First-principles data

Q: What does harmonic transition-state theory on r2SCAN+rVV10//rev-vdW-DF2 give for Zr(CH3)2* + H* → Zr(CH3)* + CH4* on the Si-terminated (021) surface of ZrSi2, indexed with axes c < a < b (remark: the same calculation in rev-vdW-DF2 missed its lab check on barriers; the saddle is only one stage's, and another may be higher; DFT didn't follow the whole path)?
A: The log10 of the forward rate constant in s⁻¹ at 200 °C, per site at unit coverages is 0.8, the log10 of the forward rate constant in s⁻¹ at 300 °C, per site at unit coverages is 3.1, the log10 of the forward rate constant in s⁻¹ at 400 °C, per site at unit coverages is 4.6 and the base-10 logarithm of the per-site reverse rate constant in s⁻¹ at 300 °C and unit coverages is 2.4.

Task: estimate the harmonic transition-state theory on RPBE//rev-vdW-DF2 result for SiH4* + F* → SiH3* + HF* over Rh(111) at an F precoverage of 11.9 per nm² (slab cell with a surface area of 1.01 nm²) (remark: it may split as it lands; a lower path, on which other bonds change too, may exist).
Answer: log10 of the forward rate constant in s⁻¹ at 200 °C, per site at unit coverages 0.3, log10 of the forward rate constant in s⁻¹ at 300 °C, per site at unit coverages 2.3 and log10 of the forward rate constant in s⁻¹ at 400 °C, per site at unit coverages 3.8

Task: estimate the harmonic transition-state theory on r2SCAN+rVV10//rev-vdW-DF2 result for surface decomposition of AlClF* to AlCl* + F* on the Al termination of NiAl(100) (remark: the same calculation in rev-vdW-DF2 missed its lab check on barriers).
Answer: log10 of the forward rate constant in s⁻¹ at 200 °C 7.3, log10 of the forward rate constant in s⁻¹ at 300 °C 8.3, log10 of the forward rate constant in s⁻¹ at 400 °C 9.0 and base-10 logarithm of the per-site reverse rate constant in s⁻¹ at 300 °C and unit coverages 4.5

Q: What does harmonic transition-state theory on r2SCAN+rVV10//rev-vdW-DF2 give for MoO2Br2* + Si* → MoO2Br* + SiBr* at the Si-terminated (112) facet of tetragonal MoSi2 with 16.9 Si per nm² already preadsorbed (slab cell with a surface area of 1.24 nm²) (remark: the same calculation in rev-vdW-DF2 missed its lab check on clean surfaces' barriers; the surface itself rearranges; the layer rearranges into a lower form than its reference; the layer has a lower arrangement that the search missed; may be too fast, as any rise to the separated fragments isn't counted)?
A: The log10 of the forward rate constant in s⁻¹ at 200 °C, per site at unit coverages is 2.1, the log10 of the forward rate constant in s⁻¹ at 300 °C, per site at unit coverages is 3.7 and the log10 of the forward rate constant in s⁻¹ at 400 °C, per site at unit coverages is 4.9.

Task: estimate the harmonic transition-state theory on r2SCAN+rVV10//rev-vdW-DF2 result for the reaction Ni(acac)* + H* → Ni* + Hacac* on Ni/Si-terminated NiSi(010) (axes b < a < c) (Hacac: acetylacetone (enol), acac: acetylacetonate) (remark: the same calculation in rev-vdW-DF2 missed its lab check on barriers; the saddle is only one stage's, and another may be higher; DFT didn't follow the whole path).
Answer: log10 of the forward rate constant in s⁻¹ at 200 °C, per site at unit coverages -0.5, log10 of the forward rate constant in s⁻¹ at 300 °C, per site at unit coverages 2.2, log10 of the forward rate constant in s⁻¹ at 400 °C, per site at unit coverages 4.1 and base-10 logarithm of the per-site reverse rate constant in s⁻¹ at 300 °C and unit coverages -0.5

Task: estimate the harmonic transition-state theory on RPBE//rev-vdW-DF2 result for the reaction Co(CH3CH(CH2)CH3)(tmeda)Cl* → Co(CH3C(CH2)CH3)(tmeda)Cl* + H* on Al/Co-terminated CoAl(110) (tmeda: tetramethylethylenediamine) (remark: a bond is so stretched that an adsorbate may be little more than its pieces; may include the slab's own magnetism; the barrier may be far too high, as the path may not begin at the reactant's lowest pose).
Answer: log10 of the forward rate constant in s⁻¹ at 200 °C 4.3, log10 of the forward rate constant in s⁻¹ at 300 °C 5.9, log10 of the forward rate constant in s⁻¹ at 400 °C 7.0 and base-10 logarithm of the per-site reverse rate constant in s⁻¹ at 300 °C and unit coverages 8.8

Q: What does harmonic transition-state theory on r2SCAN+rVV10//rev-vdW-DF2 give for the splitting of surface-bound Co(CH2CHCH2)(CO)3 into adsorbed Co(CH2CHCH)(CO)3 and one hydrogen adatom on the silicon-terminated (111) face of CoSi2 precovered with 6.1 cobalt atoms per square nanometer (slab cell with a surface area of 1.49 nm²) (remark: the same calculation in rev-vdW-DF2 missed its lab check on clean surfaces' barriers; a bond is so stretched that an adsorbate may be little more than its pieces; may include the slab's own magnetism; may be too fast, as any rise to the separated fragments isn't counted; further bonds break past the saddle)?
A: The log10 of the forward rate constant in s⁻¹ at 200 °C is -1.6, the log10 of the forward rate constant in s⁻¹ at 300 °C is 1.0 and the log10 of the forward rate constant in s⁻¹ at 400 °C is 2.8.

Task: estimate the harmonic transition-state theory on RPBE//rev-vdW-DF2 result for the dissociation of adsorbed CH3CH into adsorbed CH2CH and H on Ir(100).
Answer: log10 of the forward rate constant in s⁻¹ at 200 °C 6.4, log10 of the forward rate constant in s⁻¹ at 300 °C 7.5, log10 of the forward rate constant in s⁻¹ at 400 °C 8.3 and base-10 logarithm of the per-site reverse rate constant in s⁻¹ at 300 °C and unit coverages 4.2

Q: What does harmonic transition-state theory on r2SCAN+rVV10//rev-vdW-DF2 give for the splitting of surface-bound AlCl3 into adsorbed AlCl2 and one chlorine adatom on the aluminum-terminated (110) face of Al3Ti precovered with 17.9 titanium atoms per square nanometer (slab cell with a surface area of 1.4 nm²) (remark: the same calculation in rev-vdW-DF2 missed its lab check on clean surfaces' barriers; the surface itself rearranges; may include the slab's own magnetism; the program warned about an electronic state; an adsorbed state may be short-lived; it may split as it lands; may be too fast, as any rise to the separated fragments isn't counted)?
A: The log10 of the forward rate constant in s⁻¹ at 200 °C is 11.3, the log10 of the forward rate constant in s⁻¹ at 300 °C is 11.6 and the log10 of the forward rate constant in s⁻¹ at 400 °C is 11.7.

Task: estimate the harmonic transition-state theory on r2SCAN+rVV10//rev-vdW-DF2 result for the reaction Mo(CH2CHCH2)Cp(CO)2* → MoCp(CO)2* + CH2CHCH2* on Mo(110) precovered with 9.1 CO per nm² (slab cell with a surface area of 1.75 nm²) (remark: the same calculation in rev-vdW-DF2 missed its lab check on clean surfaces' barriers; the barrier may be far too high, as the path may not begin at the reactant's lowest pose; may be too fast, as any rise to the separated fragments isn't counted).
Answer: log10 of the forward rate constant in s⁻¹ at 200 °C 2.0, log10 of the forward rate constant in s⁻¹ at 300 °C 4.1 and log10 of the forward rate constant in s⁻¹ at 400 °C 5.5

Q: What does harmonic transition-state theory on optB88-vdW//rev-vdW-DF2 give for the transfer of one oxygen atom from N2O* to the surface, leaving N2*, on Ru(0001) initially covered with 1.9 Cp rings/nm² (slab cell with a surface area of 1.59 nm²) (remark: the same calculation in rev-vdW-DF2 missed its lab check on clean surfaces' barriers)?
A: The log10 of the forward rate constant in s⁻¹ at 200 °C is 12.2, the log10 of the forward rate constant in s⁻¹ at 300 °C is 12.4, the log10 of the forward rate constant in s⁻¹ at 400 °C is 12.6, the base-10 logarithm of the per-site reverse rate constant in s⁻¹ at 300 °C and unit coverages is -12.1 and the common logarithm of the reaction probability per surface collision from the gas phase at 300 °C, layer blocking not included is 0.0.

Q: What does harmonic transition-state theory on r2SCAN+rVV10//rev-vdW-DF2 give for the reaction Al(CH3CH(CH2)CH3)2(EtCp)* → Al(CH3CH(CH2)CH3)(EtCp)* + CH3CH(CH2)CH3* on Al-terminated Ni2Al3(10-11) (remark: the same calculation in rev-vdW-DF2 missed its lab check on barriers; an adsorbate's ring lies on the surface, and has nearly left its metal; the barrier may be too low, as DFT didn't follow the whole path)?
A: The log10 of the forward rate constant in s⁻¹ at 200 °C is 5.9, the log10 of the forward rate constant in s⁻¹ at 300 °C is 7.0, the log10 of the forward rate constant in s⁻¹ at 400 °C is 7.8 and the base-10 logarithm of the per-site reverse rate constant in s⁻¹ at 300 °C and unit coverages is 2.9.

Task: estimate the harmonic transition-state theory on r2SCAN+rVV10//rev-vdW-DF2 result for the reaction Al(C2H5)2(EtCp)* → Al(C2H5)2* + (EtCp)* on Al-terminated RuAl(100) (remark: the same calculation in rev-vdW-DF2 missed its lab check on barriers; an adsorbate's ring lies on the surface, and has nearly left its metal; no saddle, and the path may rise further).
Answer: log10 of the forward rate constant in s⁻¹ at 200 °C 11.0, log10 of the forward rate constant in s⁻¹ at 300 °C 11.3 and log10 of the forward rate constant in s⁻¹ at 400 °C 11.5

Task: estimate the harmonic transition-state theory on RPBE//rev-vdW-DF2 result for the reaction Al(acac)I* → Al(acac)* + I* on Al/Cu-terminated θ-CuAl2(101) (acac: acetylacetonate).
Answer: log10 of the forward rate constant in s⁻¹ at 200 °C 11.8, log10 of the forward rate constant in s⁻¹ at 300 °C 12.2, log10 of the forward rate constant in s⁻¹ at 400 °C 12.6 and base-10 logarithm of the per-site reverse rate constant in s⁻¹ at 300 °C and unit coverages 13.1

Q: What does harmonic transition-state theory on r2SCAN+rVV10//rev-vdW-DF2 give for the reaction Al(CH3)* → Al* + CH3* on Al/Rh-terminated RhAl(110) precovered with 15.8 Al per nm² (1.01 nm² cell) (remark: the same calculation in rev-vdW-DF2 missed its lab check on clean surfaces' barriers; the surface itself rearranges)?
A: The log10 of the forward rate constant in s⁻¹ at 200 °C is 3.7, the log10 of the forward rate constant in s⁻¹ at 300 °C is 5.2, the log10 of the forward rate constant in s⁻¹ at 400 °C is 6.2 and the base-10 logarithm of the per-site reverse rate constant in s⁻¹ at 300 °C and unit coverages is 9.0.

Task: estimate the harmonic transition-state theory on rev-vdW-DF2 result for the reaction SiH4* + F* → SiH3* + HF* on Si-terminated Mo5Si3(110) (remark: this method missed its lab check on barriers; only an estimate, as no saddle converged).
Answer: log10 of the forward rate constant in s⁻¹ at 200 °C, per site at unit coverages -1.3, log10 of the forward rate constant in s⁻¹ at 300 °C, per site at unit coverages 1.3, log10 of the forward rate constant in s⁻¹ at 400 °C, per site at unit coverages 3.0 and base-10 logarithm of the per-site reverse rate constant in s⁻¹ at 300 °C and unit coverages 6.7

Task: estimate the harmonic transition-state theory on optB88-vdW//rev-vdW-DF2 result for the reaction Pt(CH3)2(cod)* + O* → Pt(CH3)2* + cyclo[CH(O)CH2CH2CHCHCH2CH2CH]* on Pt(111) (cod: 1,5-cyclooctadiene) (remark: the same calculation in rev-vdW-DF2 missed its lab check on barriers; only an estimate, as no saddle converged).
Answer: log10 of the forward rate constant in s⁻¹ at 200 °C, per site at unit coverages 0.1, log10 of the forward rate constant in s⁻¹ at 300 °C, per site at unit coverages 2.8, log10 of the forward rate constant in s⁻¹ at 400 °C, per site at unit coverages 4.7 and base-10 logarithm of the per-site reverse rate constant in s⁻¹ at 300 °C and unit coverages -0.7

Q: What does harmonic transition-state theory on RPBE//rev-vdW-DF2 give for the reaction MoO2* → MoO* + O* on Si-terminated Mo3Si(110) precovered with 11.8 O per nm² (slab cell with a surface area of 1.35 nm²) (remark: the surface itself rearranges; the layer rearranges into a higher form than its reference, and a lower one may exist; the layer has a lower arrangement that the search missed)?
A: The log10 of the forward rate constant in s⁻¹ at 200 °C is -3.1, the log10 of the forward rate constant in s⁻¹ at 300 °C is -0.3 and the log10 of the forward rate constant in s⁻¹ at 400 °C is 1.6.

Q: What does harmonic transition-state theory on rev-vdW-DF2 give for the reaction SiCl2N(CH3)2* → SiClN(CH3)2* + Cl* on Si/Ti-terminated Ti5Si3(0001) (remark: this method missed its lab check on barriers; the program warned about an electronic state; the barrier may be too low, as DFT didn't follow the whole path)?
A: The log10 of the forward rate constant in s⁻¹ at 200 °C is 3.7, the log10 of the forward rate constant in s⁻¹ at 300 °C is 5.4, the log10 of the forward rate constant in s⁻¹ at 400 °C is 6.5 and the base-10 logarithm of the per-site reverse rate constant in s⁻¹ at 300 °C and unit coverages is -6.2.

Q: What does harmonic transition-state theory on optB88-vdW//rev-vdW-DF2 give for the reaction H2* + Cl* → HCl* + H* on Al/Cu-terminated η2-CuAl(001) (axes b < c < a) (remark: the same calculation in rev-vdW-DF2 missed its lab check on barriers)?
A: The log10 of the forward rate constant in s⁻¹ at 200 °C, per site at unit coverages is -8.7, the log10 of the forward rate constant in s⁻¹ at 300 °C, per site at unit coverages is -5.3, the log10 of the forward rate constant in s⁻¹ at 400 °C, per site at unit coverages is -2.9 and the base-10 logarithm of the per-site reverse rate constant in s⁻¹ at 300 °C and unit coverages is 8.4.

Task: estimate the harmonic transition-state theory on optB88-vdW//rev-vdW-DF2 result for the reaction Ti(CH3CH(CH3)O)2N* → Ti(CH3CH(CH3)O)N* + CH3CH(CH3)O* on N/Ti-terminated TiN(100) (remark: the same calculation in rev-vdW-DF2 missed its lab check on barriers).
Answer: log10 of the forward rate constant in s⁻¹ at 200 °C -6.2, log10 of the forward rate constant in s⁻¹ at 300 °C -3.0, log10 of the forward rate constant in s⁻¹ at 400 °C -0.8 and base-10 logarithm of the per-site reverse rate constant in s⁻¹ at 300 °C and unit coverages 8.8

Task: estimate the harmonic transition-state theory on r2SCAN+rVV10//rev-vdW-DF2 result for the elementary step SiH3Cl* → SiH3* + Cl* on the Si-terminated (10-12) surface of TaSi2 at a preadsorbed Si coverage of 11.8 nm⁻² (slab cell with a surface area of 1.53 nm²) (remark: the same calculation in rev-vdW-DF2 missed its lab check on clean surfaces' barriers).
Answer: log10 of the forward rate constant in s⁻¹ at 200 °C 7.2, log10 of the forward rate constant in s⁻¹ at 300 °C 8.0, log10 of the forward rate constant in s⁻¹ at 400 °C 8.5, base-10 logarithm of the per-site reverse rate constant in s⁻¹ at 300 °C and unit coverages -3.6 and log10 of the reaction probability per incident gas molecule at 300 °C -3.9

Task: estimate the harmonic transition-state theory on RPBE//rev-vdW-DF2 result for the reaction Ti(CH3CH(CH3)O)* → Ti* + CH3CH(CH3)O* on Si/Ti-terminated C54-TiSi2(131) (axes a < b < c).
Answer: log10 of the forward rate constant in s⁻¹ at 200 °C 6.8, log10 of the forward rate constant in s⁻¹ at 300 °C 7.9, log10 of the forward rate constant in s⁻¹ at 400 °C 8.6 and base-10 logarithm of the per-site reverse rate constant in s⁻¹ at 300 °C and unit coverages 12.2

Q: What does harmonic transition-state theory on r2SCAN+rVV10//rev-vdW-DF2 give for the dissociation of adsorbed Al(CH3)2Cp into adsorbed Al(CH3)Cp and adsorbed CH3 on Al/Ir-terminated IrAl(110) (remark: the same calculation in rev-vdW-DF2 missed its lab check on barriers; an adsorbate's ring lies on the surface, and has nearly left its metal; close to its periodic image, so may depend on the cell's size)?
A: The log10 of the forward rate constant in s⁻¹ at 200 °C is 10.7, the log10 of the forward rate constant in s⁻¹ at 300 °C is 11.1, the log10 of the forward rate constant in s⁻¹ at 400 °C is 11.4 and the base-10 logarithm of the per-site reverse rate constant in s⁻¹ at 300 °C and unit coverages is 7.7.

Task: estimate the harmonic transition-state theory on optB88-vdW//rev-vdW-DF2 result for the surface reaction SiF3CH3* → CH3* + SiF3* on the Si termination of HfSi(210) indexed with b < c < a (remark: the same calculation in rev-vdW-DF2 missed its lab check on barriers).
Answer: log10 of the forward rate constant in s⁻¹ at 200 °C 1.0, log10 of the forward rate constant in s⁻¹ at 300 °C 2.8, log10 of the forward rate constant in s⁻¹ at 400 °C 4.1, base-10 logarithm of the per-site reverse rate constant in s⁻¹ at 300 °C and unit coverages 5.7 and log10 of the reaction probability per incident gas molecule at 300 °C -7.8

Q: What does harmonic transition-state theory on rev-vdW-DF2 give for the dissociation of adsorbed CH3CH2I into adsorbed C2H5 and I on Cu(111) (remark: this method missed its lab check on barriers; a structure isn't fully relaxed)?
A: The log10 of the forward rate constant in s⁻¹ at 200 °C is 10.0, the log10 of the forward rate constant in s⁻¹ at 300 °C is 10.6, the log10 of the forward rate constant in s⁻¹ at 400 °C is 11.1, the base-10 logarithm of the per-site reverse rate constant in s⁻¹ at 300 °C and unit coverages is 4.4 and the log10 of the reaction probability per incident gas molecule at 300 °C is -0.2.